Calculated properties

According to LAK on r²SCAN geometries, a Zn atom (bonded to 5 O at 1.96 to 2.30 Å) in InGaZnO4 quenched into the amorphous state at 3 K ps⁻¹ (defect-free, quenched sample 5) (remark: such values missed their lab check; a learned potential made the glass; the sign means little, as η is near 1) has a quadrupole coupling C_Q of ⁶⁷Zn of 20.5 MHz.